Calculated properties

Calculations on the reaction 1/2 [ScCl3]2(g) + 5/4 Si2H6(g) → ScSi(s) + 3/2 SiCl2(g) + 15/4 H2(g) with ωB97M-V with measured sublimation enthalpies and rev-vdW-DF2's formation energy of the solid (remark: this method missed its lab check) yield a ΔH_298K for the reaction of 2.75 eV.

With CCSD(T) with measured sublimation enthalpies, we obtain for the reaction Ir(hfac)(CO)2(g) + 1/2 BH3(g) → Ir(s) + 1/2 BH2OC(CF3)(CHC(CF3)(O))(g) + 1/2 Hhfac(g) + 2 CO(g) (Hhfac: hexafluoroacetylacetone (enol), hfac: hexafluoroacetylacetonate) a ΔH_298K for the reaction of 0.05 eV.